formula	case	functional	remark	result
amorphous Si3N4 with 4.3 NH2 and 4.3 NH per nm²	benzaldehyde adsorbed, 1.16 nm² cell	transition-state theory on optB88-vdW//r2SCAN+rVV10	not checked against measurements; one patch of a glass that a learned potential made; the slab has a lower form	activation energy for molecular desorption from the Arrhenius equation at 250 °C 0.77 eV; log10 of the molecular desorption rate constant in s⁻¹ at 150 °C 8.0; log10 of the molecular desorption rate constant in s⁻¹ at 250 °C 9.8; log10 of the molecular desorption rate constant in s⁻¹ at 350 °C 11.0; log10 of the molecular desorption rate constant in s⁻¹ at 450 °C 11.8
SiOCH, modeled as methylated amorphous SiO2 with 2.8 Si-CH3 and 1.4 OH per nm²	(1,3-cyclohexadiene)(p-cymene)ruthenium adsorbed on a full inhibitor layer of (dimethylamino)trimethylsilane (bound by SiMe3(NMe2) + H* → SiC3H9* + C2H7N; 0.7 per nm²), surface cell area 1.45 nm²	transition-state theory on HSE06-D3(BJ)//r2SCAN+rVV10	not checked against measurements; one patch of a glass that a learned potential made; the slab may have a lower form; with estimated vibrations	activation energy for molecular desorption from the Arrhenius equation at 250 °C 0.78 eV; log10 of the molecular desorption rate constant in s⁻¹ at 150 °C 9.6; log10 of the molecular desorption rate constant in s⁻¹ at 250 °C 11.4; log10 of the molecular desorption rate constant in s⁻¹ at 350 °C 12.6
clean tungsten (110) surface	tetrakis(dimethylamido)hafnium adsorbed on a full inhibitor layer of chlorotrimethylsilane (bound by SiMe3Cl → SiC3H9* + Cl*; 2.0 per nm²), surface cell area 1.48 nm²	transition-state theory on r2SCAN+rVV10	not checked against measurements; the inhibitors move aside, over an unknown barrier; with estimated vibrations	activation energy for molecular desorption from the Arrhenius equation at 250 °C 0.84 eV; log10 of the frequency factor for molecular desorption in s⁻¹ at 250 °C 19.1; log10 of the molecular desorption rate constant in s⁻¹ at 150 °C 9.1; log10 of the molecular desorption rate constant in s⁻¹ at 250 °C 11.0; log10 of the molecular desorption rate constant in s⁻¹ at 350 °C 12.3
amorphous Al2O3 with 7.2 OH per nm²	(2,4-dimethylpentadienyl)(ethylcyclopentadienyl)ruthenium adsorbed, 1.11 nm² cell	transition-state theory on ωB97M-V//r2SCAN+rVV10	not checked against measurements; one patch of a glass that a learned potential made; the slab has a lower form	activation energy for molecular desorption from the Arrhenius equation at 250 °C 1.22 eV; log10 of the molecular desorption rate constant in s⁻¹ at 150 °C 3.7; log10 of the molecular desorption rate constant in s⁻¹ at 250 °C 6.5; log10 of the molecular desorption rate constant in s⁻¹ at 350 °C 8.4; log10 of the molecular desorption rate constant in s⁻¹ at 450 °C 9.7
clean ruthenium (0001) surface	1,2-ethanedithiol adsorbed, surface cell area 1.01 nm²	transition-state theory on r2SCAN+rVV10	-	activation energy for molecular desorption from the Arrhenius equation at 250 °C 2.89 eV; log10 of the frequency factor for molecular desorption in s⁻¹ at 250 °C 19.2; log10 of the molecular desorption rate constant in s⁻¹ at 150 °C -15.3; log10 of the molecular desorption rate constant in s⁻¹ at 250 °C -8.7; log10 of the molecular desorption rate constant in s⁻¹ at 350 °C -4.3; log10 of the molecular desorption rate constant in s⁻¹ at 450 °C -1.1